Computed values

GeNbTe6 (C2/m) was studied in DFT-r2SCAN, where its density equals 6.24 g/cm³, its energy above competing phases equals 32 meV/atom, its cohesive energy equals 3.22 eV/atom and its states at Fermi level equals 0.31 per eV per atom.